Simulation summary

orthorhombic hafnium oxide (HfO2) in Pca2_1, complex of a Ti dopant on a Hf site and an O monovacancy (TiHf–VO)
functional: HSE06
net spin moment at charge +2: 0 Bohr magnetons
net spin moment at charge +1: 1 Bohr magnetons
net spin moment at charge -1: 1 Bohr magnetons
net spin moment at charge -2: 2 Bohr magnetons
net spin moment at charge -4: 2 Bohr magnetons